Computed values

[HSE06] interstitial H near the a-Al2O3/a-In3GaZn2O8 interface, d = 0.5 Å from interface 1 into a-In3GaZn2O8, bonding: 1 O (q = +1), 1 Ga + 1 Zn (q = -1) (remark: one site in one model; shallow levels aren't counted): stable charge q between the valence and conduction band edges of a-In3GaZn2O8 = 1 e
[HSE06] interstitial H near the interface of amorphous HfO2 on amorphous In3GaZn2O8, 3.0 Å into the amorphous In3GaZn2O8 from interface 1, bonded to 1 O at charge +1, bonded to 2 O at charge -1 (remark: one site in one model; shallow levels aren't counted): stable charge q between the valence and conduction band edges of a-In3GaZn2O8 = 1 e